DFT results

| compound | space group | case | functional | distance between Si and its nearest neighbor Se in the +2 charge state [angstrom] | Δr(Si) from the lattice site, q = +2 [angstrom] | distance between Si and its nearest neighbor Se in the 0 charge state [angstrom] | Δr(Si) from the lattice site, q = 0 [angstrom] |
|---|---|---|---|---|---|---|---|
| ordered Mg0.125Zn0.875Se | F-43m | silicon substituting for zinc (Si_Zn), an ordered alloy, on the 24g site with 4 Se neighbours at a mean 2.46 Å | HSE06 hybrid DFT | 2.31 | 0.00 | 2.42 | 1.53 |